First-principles data

| Crystal | Symmetry | System | Method | Result |
|---|---|---|---|---|
| thortveitite-type indium disilicate | - | lattice fixed to that of In2Ge2O7 | PBE0@PBE | calculated lowest direct band-gap energy E_dir 4.398 eV |
| FeCo4 | C2/m | +3% [100] uniaxial strain | WC | electronic DOS in a window of about ±0.2 eV centered on the Fermi energy 1.038 states/eV per atom; spin polarisation in the vicinity of the Fermi level -64.49 %; highest spin moment of any atom 2.484 Bohr magnetons |
| ordered AlP0.5As0.5 | P3m1 | - | GGA-PBEsol | lowest zone-center optical phonon frequency (negative if imaginary) 82.51 cm-1 |
| SnPtSe2S2 | - | 2D sheet, biaxial strain ε_∥ = +3% | GGA-PBEsol | mean nearest-neighbour (NN) spacing 2.487 angstrom; thickness excluding van der Waals radii 3.007 angstrom; shortest bond length from Pt to its first coordination sphere 2.421 angstrom; distance from Pt to its farthest first-shell neighbor 2.521 angstrom |